DFT results

Formula  Space group  System  Method  Remark  Result
hexagonal Hf2GeN  P63/mmc  (11-20) surface plane, film thickness 6.4 Å  r²SCAN  -  average nearest-neighbor distance ⟨d_NN⟩ 2.287 Å; separation of the film's two opposite outermost atomic planes 5.042 Å; smallest interatomic separation 2.087 Å
V3Ru4Ni  I4/mmm  (100) surface, 10.5 Å film  r²SCAN  -  average nearest-neighbor distance ⟨d_NN⟩ 2.464 Å; separation of the film's two opposite outermost atomic planes 8.685 Å; smallest interatomic separation 2.341 Å
tetragonal Ca5PdAu4  P4/mmm  (110) surface plane, film thickness 7.5 Å  r²SCAN  -  average nearest-neighbor distance ⟨d_NN⟩ 3.017 Å; separation of the film's two opposite outermost atomic planes 5.077 Å; smallest interatomic separation 2.874 Å
tetragonal ordered Hf0.8Zr0.2Co  P4/mmm  (110) surface plane, film thickness 4.4 Å  GGA-PBEsol  -  average nearest-neighbor distance ⟨d_NN⟩ 2.470 Å; separation of the film's two opposite outermost atomic planes 2.305 Å; smallest interatomic separation 2.462 Å
B1 gallium(III) nitride  -  (110) surface plane, film thickness 7.5 Å  r²SCAN  -  average nearest-neighbor distance ⟨d_NN⟩ 2.034 Å; separation of the film's two opposite outermost atomic planes 5.821 Å; smallest interatomic separation 1.997 Å
NiAl2  -  (100) film, about 8 Å thick ({100} on the underlying tetragonal axes), with Si for the outermost Al  GGA-PBEsol  -  average nearest-neighbor distance ⟨d_NN⟩ 2.431 Å; thickness between the outermost atoms 5.978 Å; distance from a substituent to the closest unsubstituted atom of the slab 2.534 Å
KCoCl3  -  (10-10) film, about 12 Å thick (on the ordered crystal's own axes), with Rb for the outermost K  GGA-PBEsol  -  average nearest-neighbor distance ⟨d_NN⟩ 2.561 Å; thickness between the outermost atoms 9.647 Å; distance from a substituent to the closest unsubstituted atom of the slab 3.216 Å
monoclinic Sc3Au2Ga4  C2/m  (001) surface plane, film thickness 21.9 Å  r²SCAN  -  average nearest-neighbor distance ⟨d_NN⟩ 2.659 Å; separation of the film's two opposite outermost atomic planes 20.32 Å; smallest interatomic separation 2.496 Å
orthorhombic perovskite samarium scandate  -  (100) surface plane, film thickness 5.7 Å  GGA-PBEsol  -  average nearest-neighbor distance ⟨d_NN⟩ 2.050 Å; separation of the film's two opposite outermost atomic planes 4.594 Å; smallest interatomic separation 1.979 Å
WRu3  I4/mmm  (100) surface, 3.8 Å film  r²SCAN  -  average nearest-neighbor distance ⟨d_NN⟩ 2.491 Å; separation of the film's two opposite outermost atomic planes 2.546 Å; smallest interatomic separation 2.476 Å
monoclinic Ga4AlAsSb4  Cm  (010) surface plane, film thickness 6.4 Å  HSE  -  average nearest-neighbor distance ⟨d_NN⟩ 2.571 Å; separation of the film's two opposite outermost atomic planes 4.865 Å; smallest interatomic separation 2.432 Å
Cs2AgCuO4  Amm2  (010) surface, 7.8 Å film  HSE  -  average nearest-neighbor distance ⟨d_NN⟩ 2.097 Å; separation of the film's two opposite outermost atomic planes 5.231 Å; smallest interatomic separation 1.820 Å
V3Ga2  -  slab model of the (100) surface, approx. thickness 10 Å, In instead of the outermost Ga  GGA-PBEsol  -  average nearest-neighbor distance ⟨d_NN⟩ 2.489 Å; thickness between the outermost atoms 9.553 Å; distance from a substituent to the closest unsubstituted atom of the slab 2.724 Å
rhombohedral Ti2Cr2C3  R-3m  (10-11) surface plane, film thickness 5.1 Å  GGA-PBEsol  -  average nearest-neighbor distance ⟨d_NN⟩ 1.891 Å; separation of the film's two opposite outermost atomic planes 3.770 Å; smallest interatomic separation 1.801 Å
hexagonal EuHgPb  P63mc  (10-10) surface plane, film thickness 4.3 Å  GGA-PBEsol  -  average nearest-neighbor distance ⟨d_NN⟩ 3.016 Å; separation of the film's two opposite outermost atomic planes 3.197 Å; smallest interatomic separation 2.873 Å
Ba5Ca  -  slab model of the (10-10) surface, t_film ≈ 13 Å, surface ∥ parent {11-20}_hex, Sr replacing the outermost Ba  GGA-PBEsol  -  average nearest-neighbor distance ⟨d_NN⟩ 4.130 Å; thickness between the outermost atoms 10.58 Å; distance from a substituent to the closest unsubstituted atom of the slab 4.095 Å
orthorhombic SrScCuTe3  Cmcm  (110) surface plane, film thickness 4.0 Å  HSE  -  average nearest-neighbor distance ⟨d_NN⟩ 2.689 Å; separation of the film's two opposite outermost atomic planes 2.810 Å; smallest interatomic separation 2.530 Å
rhombohedral InSnBr3  R-3  (0001) surface plane, film thickness 14.2 Å  GGA-PBEsol  -  average nearest-neighbor distance ⟨d_NN⟩ 2.936 Å; separation of the film's two opposite outermost atomic planes 12.73 Å; smallest interatomic separation 2.864 Å
monoclinic At2Br  C2  two-dimensional crystal, 2-layer stack  r²SCAN+D3(BJ)  -  average nearest-neighbor distance ⟨d_NN⟩ 2.858 Å; thickness between the outermost atoms 7.349 Å; average interlayer spacing 4.087 Å
orthorhombic BaCu2Si  Pmmn  (100) surface plane, film thickness 4.2 Å  r²SCAN  -  average nearest-neighbor distance ⟨d_NN⟩ 2.553 Å; separation of the film's two opposite outermost atomic planes 2.568 Å; smallest interatomic separation 2.361 Å
tetragonal Ti2TaMn3  P4/mmm  (110) surface plane, film thickness 6.3 Å  r²SCAN  doubtful  average nearest-neighbor distance ⟨d_NN⟩ 2.584 Å; separation of the film's two opposite outermost atomic planes 4.581 Å; smallest interatomic separation 2.568 Å
V7W2Mo2  C2/m  (100) surface, 16.2 Å film  r²SCAN  -  average nearest-neighbor distance ⟨d_NN⟩ 2.541 Å; separation of the film's two opposite outermost atomic planes 15.59 Å; smallest interatomic separation 2.324 Å
HfPdCu  -  (110) film, about 7 Å thick, with Co for the outermost Cu  GGA-PBEsol  -  average nearest-neighbor distance ⟨d_NN⟩ 2.590 Å; thickness between the outermost atoms 4.762 Å; distance from a substituent to the closest unsubstituted atom of the slab 2.490 Å
orthorhombic HfO2 (hafnium dioxide)  Pmn21  (010) surface plane, film thickness 10.2 Å  HSE  -  average nearest-neighbor distance ⟨d_NN⟩ 2.014 Å; separation of the film's two opposite outermost atomic planes 9.653 Å; smallest interatomic separation 1.975 Å